{"compound": "BaRu2Ga2B", "space_group": "P4/mmm", "method": "r2SCAN meta-GGA", "remark": "metallic, and in good metals electrons carry most of the heat", "Pugh's ratio B/G": 1.25, "longitudinal acoustic velocity [km s⁻¹]": 5.01, "shear wave velocity [km s⁻¹]": 3.11, "average sound velocity [km s⁻¹]": 3.43, "Debye temperature θ_D [K]": 389, "glass limit of κ_lat [W/mK]": 0.91}
{"compound": "SrTiP2O8", "space_group": "C2/m, no. 12", "method": "r2SCAN meta-GGA", "Pugh's ratio B/G": 1.47, "longitudinal acoustic velocity [km s⁻¹]": 6.43, "shear wave velocity [km s⁻¹]": 3.84, "average sound velocity [km s⁻¹]": 4.25, "Debye temperature θ_D [K]": 539, "glass limit of κ_lat [W/mK]": 1.4}
{"compound": "Mg3Ga2S6", "space_group": "R3", "method": "r2SCAN meta-GGA", "Pugh's ratio B/G": 2.06, "longitudinal acoustic velocity [km s⁻¹]": 5.13, "shear wave velocity [km s⁻¹]": 2.79, "average sound velocity [km s⁻¹]": 3.11, "Debye temperature θ_D [K]": 325, "glass limit of κ_lat [W/mK]": 0.73}
{"compound": "santite (KB5O6(OH)4·2H2O)", "method": "r²SCAN+rVV10", "Pugh's ratio B/G": 2.92, "longitudinal acoustic velocity [km s⁻¹]": 4.76, "shear wave velocity [km s⁻¹]": 2.31, "average sound velocity [km s⁻¹]": 2.59, "Debye temperature θ_D [K]": 355, "glass limit of κ_lat [W/mK]": 1.1}